[rev-vdW-DF2] the reaction MoOCl* → MoCl* + O* on Mo(110) precovered with 10.7 O per nm², 1.12 nm² cell (remark: this method missed its lab check on clean surfaces' barriers; the layer has a lower arrangement that the search missed; the barrier may be too high, as the path starts above the reactants' lowest state; the saddle has no imaginary mode on a rigid slab; the layer rearranges into a higher form than its reference, and a lower one may exist): energy of the transition state less that on the clean surface, both relative to the gas = 2.17 eV
[RPBE//rev-vdW-DF2] the reaction HCOOH* → CHOH* + O* on Ru(0001) precovered with 1.3 PhEt per nm², 1.59 nm² cell, PhEt: ethylbenzene (remark: the clean surface's cell may differ in width): energy of the transition state less that on the clean surface, both relative to the gas = 0.23 eV
[RPBE//rev-vdW-DF2] surface reaction Rh(acac)3(ads) → Rh(acac)2(ads) + acac(ads) on Rh(111) at an initial Si coverage of 10.2 nm⁻², 1.57 nm² cell, acac: acetylacetonate (remark: the saddle is mainly another motion than the bond's breaking; the clean surface's value is doubtful): energy of the transition state less that on the clean surface, both relative to the gas = -1.71 eV